DFT results

Task: estimate the r²SCAN with half a core hole result for an O atom (neighbours Ga at 1.85 Å (which has 4 O), Ga at 1.87 Å (3 O), Zn at 2.17 Å (6 O); 2.92 Å from the defect) at an O vacancy (charge 0; the missing O was bonded to 2 Ga and 1 Zn; nearest metals Ga at 1.5 Å, Ga at 1.7 Å, Zn at 2.2 Å, Ga at 3.2 Å and Ga at 3.3 Å) in amorphous Ga-Zn oxide (Ga:Zn = 2:1) (remark: such values missed their lab check; a learned potential made the glass).
Answer: shift in the O K-edge absorption threshold with respect to the same atom without the defect -1.28 eV and ΔE_centroid (O K-edge XAS, relative to the same atom without the defect) 0.05 eV

Task: estimate the HSE result for Pb substituting for Cd in zinc-blende cadmium(II) telluride (spin magnetic moments of 1 and 0 μB in charge states +1 and 0, respectively) (remark: such energies were too low in their lab check).
Answer: E_em for electron capture at q = +1 (vertical, if radiative) 0.84 eV, vertical photoionization energy for electron emission from charge state 0 1.26 eV, E_em for hole capture at q = 0 (vertical, if radiative) 0.25 eV and vertical photoionization energy for hole emission from charge state +1 0.68 eV

Q: What does transition-state theory with Eckart tunneling on r²SCAN-D4//ωB97X-D3(BJ) give for the ligand-exchange pathway from RuH(O)F₃ + BH₃ to RuH₂(O)F₂ + BH₂F in the gas phase (remark: not checked against measurements; a species has a lower, rearranged form; overstated, as the saddle lies below the reactants)?
A: The log10(k_∞/cm³ molecule⁻¹ s⁻¹) at 100 °C is -11.1, the log10(k_∞/cm³ molecule⁻¹ s⁻¹) at 200 °C is -11.4, the log10(k_∞/cm³ molecule⁻¹ s⁻¹) at 300 °C is -11.6 and the log10(k_∞/cm³ molecule⁻¹ s⁻¹) at 400 °C is -11.7.

Task: estimate the HSE result for a regular Si-O bond near the interface of HfO₂ on Si(001) (0.4 Å into the Si from interface 1, the upper (001) face of Si against HfO2, total charge 0, reaction: among the atoms of Si-O + HF, a step that breaks Si-O, Hf-O, O-Hf, O-H, Hf-F, Hf-O, O-Hf, Hf-O and Hf-F and forms Si-F, O-H, O-Hf, O-Hf, Hf-O, Hf-O and O-Hf) (remark: one path at one site in one model; may include a change elsewhere in the stack; not checked against measurements).
Answer: relative energy of the initial state (zero: separated neutral site and HF gas molecule) -0.69 eV and FS energy referenced to the separated reactants, neutral site and gas-phase HF 1.62 eV